Computed values

At the rev-vdW-DF2 level, the surface reaction SiHCl3* ⟶ SiHCl2* + Cl* over Si-terminated MnP-type RhSi (011) (b < a < c) bearing 12.6 Si per nm² of precoverage (1.58 nm² cell) (remark: this method missed its lab check on clean surfaces' barriers; the surface itself rearranges; the search may have missed a lower arrangement of the layer; the saddle is mainly another motion than the bond's breaking) shows an activation energy of the reverse reaction from the separately adsorbed products of 1.24 eV.
According to transition-state theory on rev-vdW-DF2//r²SCAN+rVV10, the reaction O-H* + BMe3 → O-BMe2* + CH4 (first ligand exchange) on hydroxylated α-Al2O3 (0001) with a bridging OH density of 15.3 nm⁻² (1.37 nm² cell) (remark: r2SCAN+rVV10 missed its lab check on barriers) has a log10 of the rate constant (s⁻¹) for reaction from the adsorbed state at 300 °C of -1.0 and a log10 of the rate constant (s⁻¹) for reaction from the adsorbed state at 400 °C of 0.7.
At the HSE06 ΔSCF on r²SCAN+rVV10 geometries level, a surface Al atom (bonded to 3 N, and to Cl of the adsorbate; 0.1 Å below the adsorbate-free surface's top heavy atom; one of 2 alike) beside intact adsorbed Si2Cl6 on clean (10-10)-oriented AlN surface (coverage 1.08 per nm²) (remark: its lab check passed, but had no case like this; its calibration, in a metal, may not carry over; at best metastable, as a reacted form is lower) shows a binding energy E_b of the aluminum 2p3/2 level with respect to the vacuum level of the surface without adsorbates (calibrated to one measured line) of 78.17 eV.
According to HSE06 on r²SCAN geometries, an O atom (bonded to 2 In and 1 Ga; 3.03 Å from the defect) at interstitial H (charge +1; as a hydroxyl; nearest metals Ga at 2.4 Å, In at 2.6 Å, Ga at 2.8 Å, Ga at 2.9 Å and In at 3.0 Å) in amorphous indium-gallium oxide (2:1 In:Ga) (remark: such values missed their lab check; a learned potential made the glass) has an oxygen-17 quadrupolar coupling C_Q of 5.59 MHz.
At the TASK on r²SCAN geometries level, vanadium-doped SiGe (F-43m) with a dopant concentration of 3.7×10²⁰ atoms/cm³ (1.56% of the silicon replaced) (ordered alloy, periodic array of neutral dopants, at the undoped r2SCAN lattice, no spin-orbit coupling) (remark: not checked against measurements) shows a ⟨E⟩ of the spin-majority V d level in the valence band w.r.t. the valence band top of -0.40 eV, a bottom of the majority-spin V d level in the valence band (above the valence band edge) of -0.54 eV, a top of the majority-spin V d level in the valence band above the valence band edge of -0.24 eV, an occupation of the majority-spin V d level in the valence band of 100 % and a share on V of the majority-spin V d level in the valence band of 65 %.
At the r²SCAN+rVV10 level, polar orthorhombic (Pca21) Hf0.75Zr0.25O2 with Sr on 6.25% of the cation sites and compensating vacancies on 3.12% of the O sites (stress-free, one quasi-random Hf23Zr7Sr2O62 cell, uniform polarization reversal with oxygen crossing the cation planes, through Pbcm) shows an average relative displacement of anions and cations on polarization reversal of 0.674 Å and a path-averaged Z* per anion of -2.02 e.
According to r²SCAN+rVV10, a short-circuited Ni(001)/PbZr0.5Ti0.5O3(001)/Ni(001) capacitor with a tetragonal P4mm film (17 cation planes thick, ending in (Zr,Ti)O2, ordered alloy, fcc Ni strained to fit the film, abrupt single-domain model, planes counted from the interface that the polarization points away from) (remark: not checked against measurements) has a cation–anion polar displacement along the film normal in cation plane 7 of 0.30 Å, a cation–anion polar displacement along the film normal in cation plane 8 of 0.39 Å, a cation–anion polar displacement along the film normal in cation plane 9 of 0.30 Å, a cation–anion polar displacement along the film normal in cation plane 10 of 0.40 Å, a cation–anion polar displacement along the film normal in cation plane 11 of 0.30 Å and a cation–anion polar displacement along the film normal in cation plane 12 of 0.39 Å.
According to PW6B95-D3(BJ)//ωB97X-D3(BJ), RhH(CO)4 + SiHCl → Rh(SiH2Cl)(CO)4 (insertion, gas phase) (remark: the same calculation in ωB97M-V missed its lab check on activation energies) has a ΔH‡(298 K) relative to separated reactants on the singlet surface of -31.0 kJ/mol.
According to TASK, V_O+F near the a-Al2O3/SnO(001) interface (1.1 Å into the amorphous Al2O3 from interface 1) (remark: one site in one model; shallow levels aren't counted; includes a wider rearrangement of the stack) has a stable charge state at the VBM of SnO of 1 e and a stable charge state at the CBM of SnO of -1 e.
According to RPBE//rev-vdW-DF2, CCHCHCHC adsorbed on Al-terminated D023-ZrAl3(110) (remark: the same calculation in rev-vdW-DF2 missed its lab check) has an energy of formation from CH4(g) and H2(g) of 7.76 eV.
At the r²SCAN level, V_Al near the SiO2/Al0.25Ga0.75N interface on the polar faces of Al0.25Ga0.75N (0.6 Å into the Al0.25Ga0.75N from interface 1, the metal face, (0001), of Al0.25Ga0.75N against SiO2, at a site bonded to 3 N + 1 O) (remark: one site in one model; a metastable level in HSE06; includes a wider rearrangement of the stack; the same calculation in HSE06 missed its lab check) shows a thermodynamic charge-state transition energy (+2/+1) from the valence band top of Al0.25Ga0.75N of 1.14 eV.
At the r²SCAN+rVV10 level, a PtSSe (Se-Pt-S from the bottom) on PtS2 bilayer in AbC BcA stacking (sites lettered from the bottom, anions in capitals, strained to a common lattice) (remark: not checked against measurements) shows a calculated band gap of 1.3 eV.